Computed values

Compound  Method  Result
tetragonal ditungsten boride (001) on a cubic gallium arsenide (100) substrate  r2SCAN+rVV10  shortest distance across 2.54 Å; interface dipole -0.65 eV
orthorhombic Ta₅B₆(010) on an orthorhombic ditungsten carbide (010) substrate  r2SCAN+rVV10  shortest distance across 1.62 Å
orthorhombic Cu₃Sn(001) on a tetragonal germanium dioxide (101) substrate  r2SCAN+rVV10  shortest distance across 2.04 Å; interface dipole -1.09 eV
Fm-3m Fe3Al(110) on P-4m2 AlInP2(100) [zincblende (110)]  r2SCAN+rVV10  shortest distance across 2.27 Å; interface dipole 0.39 eV
rutile ruthenium dioxide (101) on a tetragonal bismuth oxyselenide (112) substrate  r2SCAN+rVV10  shortest distance across 2.33 Å; interface dipole 0.80 eV
cubic tantalum carbide (100) on a P-AuBr(001) substrate  r2SCAN+rVV10  shortest distance across 3.09 Å; interface dipole -0.27 eV
cubic praseodymium hexaboride (111) on a rhombohedral boron subarsenide (0001) substrate  r2SCAN+rVV10  shortest distance across 1.76 Å; interface dipole -2.45 eV
hexagonal magnesium diboride (101̄1) on a half-Heusler lithium zinc nitride (110) substrate  r2SCAN+rVV10  shortest distance across 1.50 Å; interface dipole 0.87 eV
I4/m Nb4N5(001) on Fm-3m K2PtCl6(100)  r2SCAN+rVV10  shortest distance across 2.41 Å; interface dipole -1.04 eV
hexagonal nickel arsenide (101̄0) on a 1:2 ordered perovskite barium magnesium niobate (112̄0) substrate  r2SCAN+rVV10  shortest distance across 1.87 Å; interface dipole 1.68 eV
cubic nickel monoaluminide (110) on a cubic ScNiSb(110) substrate  r2SCAN+rVV10  shortest distance across 2.44 Å; interface dipole 1.03 eV
MAX-phase V₂GaC(0001) on a trigonal Sm₂O₂Se(011̄1) substrate  r2SCAN+rVV10  shortest distance across 2.02 Å; interface dipole 2.09 eV